DFT results

At the harmonic transition-state theory on rev-vdW-DF2 level, CH3CH2OH* → CH2CH2OH* + H* on Mo(110) precovered with 2.9 (CH3)3CN/nm² (surface cell area 1.75 nm²) (remark: this method missed its lab check on clean surfaces' barriers) shows a log10 of the forward rate constant in s⁻¹ (200 °C) of 2.5, a log10 of the forward rate constant in s⁻¹ (300 °C) of 4.2, a log10 of the forward rate constant in s⁻¹ (400 °C) of 5.3, a log10 of the backward rate constant in s⁻¹ (300 °C, per site at unit coverages) of 1.9 and a log10 of the reaction probability per collision from the gas (300 °C, if the layer doesn't block it) of -7.5.

At the harmonic transition-state theory on r2SCAN+rVV10//rev-vdW-DF2 level, the reaction Ir(MeCp)(cod)* → Ir(cyclo[C(CH2)CHCHCHCH])(cod)* + H* on Ir(211) precovered with 5.5 H per nm² (1.82 nm² cell, cod: 1,5-cyclooctadiene) (remark: the same calculation in rev-vdW-DF2 missed its lab check on clean surfaces' barriers; an adsorbate's ring lies on the surface, and has nearly left its metal; the barrier may be far too high, as the path may not begin at the reactant's lowest pose; may be too fast, as any rise to the separated fragments isn't counted) shows a log10 of the forward rate constant in s⁻¹ (200 °C) of 6.7, a log10 of the forward rate constant in s⁻¹ (300 °C) of 7.7 and a log10 of the forward rate constant in s⁻¹ (400 °C) of 8.3.

According to harmonic transition-state theory on r2SCAN+rVV10//rev-vdW-DF2, Rh(CH2CHCH2)(CO)* → Rh(CH2CHCH2)* + CO* on Rh(100) (remark: the same calculation in rev-vdW-DF2 missed its lab check on barriers) has a log10 of the forward rate constant in s⁻¹ (200 °C) of 10.6, a log10 of the forward rate constant in s⁻¹ (300 °C) of 10.9, a log10 of the forward rate constant in s⁻¹ (400 °C) of 11.1 and a log10 of the backward rate constant in s⁻¹ (300 °C, per site at unit coverages) of 11.2.

At the harmonic transition-state theory on rev-vdW-DF2 level, the elementary step Hf(HCl)(NH2)Cl* → Hf(NH2)Cl* + HCl* on HfN(100) with mixed Hf/N termination (remark: this method missed its lab check on barriers; freeing the products takes more than this barrier; a reactant or product has no intact minimum; further bonds break past the saddle) shows a log10 of the forward rate constant in s⁻¹ (200 °C) of 10.9, a log10 of the forward rate constant in s⁻¹ (300 °C) of 11.2 and a log10 of the forward rate constant in s⁻¹ (400 °C) of 11.4.

According to harmonic transition-state theory on rev-vdW-DF2, the reaction Mo(Cp)* → Mo(cyclo[CCHCHCHCH])* + H* on Mo/Si-terminated tetragonal MoSi2(110) (remark: this method missed its lab check on barriers) has a log10 of the forward rate constant in s⁻¹ (200 °C) of 5.2, a log10 of the forward rate constant in s⁻¹ (300 °C) of 6.4, a log10 of the forward rate constant in s⁻¹ (400 °C) of 7.2 and a log10 of the backward rate constant in s⁻¹ (300 °C, per site at unit coverages) of 8.6.

According to harmonic transition-state theory on r2SCAN+rVV10//rev-vdW-DF2, the reaction SiIOCH(CH3)2* → SiOCH(CH3)2* + I* on Si-terminated C49-TiSi2(021) (axes a < c < b) (remark: the same calculation in rev-vdW-DF2 missed its lab check on barriers; the surface itself rearranges; no saddle, as the path falls straight to the products) has a log10 of the forward rate constant in s⁻¹ (200 °C) of 12.0, a log10 of the forward rate constant in s⁻¹ (300 °C) of 12.1, a log10 of the forward rate constant in s⁻¹ (400 °C) of 12.2 and a log10 of the backward rate constant in s⁻¹ (300 °C, per site at unit coverages) of 5.0.

At the harmonic transition-state theory on RPBE//rev-vdW-DF2 level, the reaction Cu(hfac)* → Cu(CF3C(O)CC(CF3)O)* + H* on Al/Cu-terminated θ-CuAl2(101) (hfac: hexafluoroacetylacetonate) (remark: the barrier may be too low, as DFT didn't follow the whole path) shows a log10 of the forward rate constant in s⁻¹ (200 °C) of -4.7, a log10 of the forward rate constant in s⁻¹ (300 °C) of -1.4, a log10 of the forward rate constant in s⁻¹ (400 °C) of 0.8 and a log10 of the backward rate constant in s⁻¹ (300 °C, per site at unit coverages) of 1.1.

At the harmonic transition-state theory on optB88-vdW//rev-vdW-DF2 level, HN(CH3)2_ads → N(CH3)2_ads + H_ads on aluminum-terminated NiAl(100) (remark: the same calculation in rev-vdW-DF2 missed its lab check on barriers) shows a log10 of the forward rate constant in s⁻¹ (200 °C) of 8.1, a log10 of the forward rate constant in s⁻¹ (300 °C) of 9.0, a log10 of the forward rate constant in s⁻¹ (400 °C) of 9.7, a log10 of the backward rate constant in s⁻¹ (300 °C, per site at unit coverages) of 1.7 and a log10 of the reaction probability per collision from the gas (300 °C) of 0.0.

At the harmonic transition-state theory on rev-vdW-DF2 level, the reaction Hf(CH3O)(MeCp)(CH3)* → Hf(MeCp)(CH3)* + CH3O* on Si-terminated HfSi(210) (axes b < c < a) (remark: this method missed its lab check on barriers) shows a log10 of the forward rate constant in s⁻¹ (200 °C) of -0.7, a log10 of the forward rate constant in s⁻¹ (300 °C) of 1.6, a log10 of the forward rate constant in s⁻¹ (400 °C) of 3.3 and a log10 of the backward rate constant in s⁻¹ (300 °C, per site at unit coverages) of 5.7.

According to harmonic transition-state theory on optB88-vdW//rev-vdW-DF2, the reaction SiH2Cl2* → SiH2Cl* + Cl* on Si-terminated NbSi2(10-12) precovered with 3.9 N(CH3)2 per nm² (surface cell area 1.53 nm²) (remark: the same calculation in rev-vdW-DF2 missed its lab check on clean surfaces' barriers; an adsorbed state may be short-lived; it may split as it lands; the barrier may be far too high, as the path may not begin at the reactant's lowest pose; the layer rearranges into a higher form than its reference, and a lower one may exist; getting through the layer probably has a higher barrier; the saddle is mainly another motion than the bond's breaking; further bonds break past the saddle) has a log10 of the forward rate constant in s⁻¹ (200 °C) of 5.6, a log10 of the forward rate constant in s⁻¹ (300 °C) of 6.7 and a log10 of the forward rate constant in s⁻¹ (400 °C) of 7.5.

According to harmonic transition-state theory on RPBE//rev-vdW-DF2, the elementary step CH2CHCH* + O* → CH2CHC* + OH* on Pt(111) has a log10 of the forward rate constant in s⁻¹ (200 °C, per site at unit coverages) of -0.1, a log10 of the forward rate constant in s⁻¹ (300 °C, per site at unit coverages) of 2.3, a log10 of the forward rate constant in s⁻¹ (400 °C, per site at unit coverages) of 4.0 and a log10 of the backward rate constant in s⁻¹ (300 °C, per site at unit coverages) of 0.7.

According to harmonic transition-state theory on RPBE//rev-vdW-DF2, the reaction CHCHCHCC* → CHCHCC* + CH* on Al-terminated Ni2Al3(10-11) has a log10 of the forward rate constant in s⁻¹ (200 °C) of -3.7, a log10 of the forward rate constant in s⁻¹ (300 °C) of -0.8, a log10 of the forward rate constant in s⁻¹ (400 °C) of 1.3 and a log10 of the backward rate constant in s⁻¹ (300 °C, per site at unit coverages) of -6.6.

According to harmonic transition-state theory on RPBE//rev-vdW-DF2, the reaction HN(CH3)2* → N(CH3)2* + H* on Co/Si-terminated CoSi2(110) has a log10 of the forward rate constant in s⁻¹ (200 °C) of 1.9, a log10 of the forward rate constant in s⁻¹ (300 °C) of 3.9, a log10 of the forward rate constant in s⁻¹ (400 °C) of 5.3, a log10 of the backward rate constant in s⁻¹ (300 °C, per site at unit coverages) of 4.0 and a log10 of the reaction probability per collision from the gas (300 °C) of -9.7.

According to harmonic transition-state theory on rev-vdW-DF2, SiH2Cl2* dissociating to SiHCl2* and H* on δ-Ni2Si(100) (b < a < c), Ni-terminated and precovered with 22.9 Ni/nm² (surface cell area 1.05 nm²) (remark: this method missed its lab check on clean surfaces' barriers; an adsorbed state may be short-lived; it may split as it lands; the saddle is mainly another motion than the bond's breaking) has a log10 of the forward rate constant in s⁻¹ (200 °C) of 12.2, a log10 of the forward rate constant in s⁻¹ (300 °C) of 12.2 and a log10 of the forward rate constant in s⁻¹ (400 °C) of 12.2.

According to harmonic transition-state theory on RPBE//rev-vdW-DF2, HCl(ads) → Cl(ads) + H(ads) on IrSi(011) (Si termination, axes b < a < c) with 12.7 F nm⁻² preadsorbed (surface cell area 1.57 nm²) (remark: the surface itself rearranges; the layer rearranges into a lower form than its reference; the layer has a lower arrangement that the search missed; counts from the reactant's rearranged layer; the search may have missed a lower arrangement of the layer; may include a further rebuilding of the surface; the layer is metastable; only an estimate, as no saddle converged) has a log10 of the forward rate constant in s⁻¹ (200 °C) of 4.3, a log10 of the forward rate constant in s⁻¹ (300 °C) of 5.4 and a log10 of the forward rate constant in s⁻¹ (400 °C) of 6.2.

According to harmonic transition-state theory on RPBE//rev-vdW-DF2, Mo(NH3)P* → Mo(NH3)* + P* on the Mo/N-terminated β-Mo2N(001) surface (remark: an earlier saddle may be higher; no saddle was found on the path) has a log10 of the forward rate constant in s⁻¹ (200 °C) of 9.1, a log10 of the forward rate constant in s⁻¹ (300 °C) of 10.1, a log10 of the forward rate constant in s⁻¹ (400 °C) of 10.8 and a log10 of the backward rate constant in s⁻¹ (300 °C, per site at unit coverages) of 10.8.